Task: estimate the rev-vdW-DF2 result for Ir(cyclo[CCH2CH2CHCHCH2CH2CH])Cp adsorbed on Ir(211).
Answer: minimum Ir(ads)-Ir(surf) bond distance 2.66 Å, shortest C–Ir bond length between adsorbate and surface 2.07 Å, largest C-C bond length inside the adsorbate 1.55 Å and d_max(Ir-C) within the adsorbate 2.22 Å